Computed values

## NbSn2 intermetallic (I4/mcm, #140)
r2SCAN results
calculated band gap: 0.00 eV
measured: NbSn2 (Fddd): band gap = 0 eV (a metal, no gap)

## PtTeSe4 (P-1, #2), atomically thin sheet, 2 layers thick
HSEsol results
calculated band gap: 0.82 eV

## hafnium iron silicide (Hf4FeSi) (P4/mcc, #124), (101) slab, 4.1 Å thick film
HSE06 results
calculated band gap: 0.00 eV

## ordered Mg0.5Hg0.5Se (Cm, #8)
HSE03 results
calculated band gap: 1.30 eV

## Ti2Nb3Ru5 (C2/m)
HSEsol results
calculated band gap: 0.00 eV

## BaSr2Pd intermetallic (Cmcm, #63), (001) slab, 15.5 Å thick film
HSE06 results
calculated band gap: 0.00 eV

## ZrRh3Ge2 (P63/mmc), (10-10) surface, 11.0 Å film
HSE06 results
calculated band gap: 0.00 eV

## AsTe2, film with its surfaces parallel to the (0001) planes, ≈11 Å thick, Te → S substitution at the outermost Te sites
HSE06 results
calculated band gap: 0.00 eV